Simulation summary

- YScF6 (space group Fm-3m): DFT-HSE06 (remark: doubtful) harmonic average of the effective mass of holes over crystal directions 3.922 m_0
- A15 Mo3Sn (space group Pm-3n), -0.8% biaxial strain in the (110) plane: DFT-PBEsol density of states within about 0.2 eV of the Fermi energy 0.591 states/eV per atom, energy relative to the unstrained structure 2.640 meV per atom, mean biaxial stress (tension positive) -3.293 GPa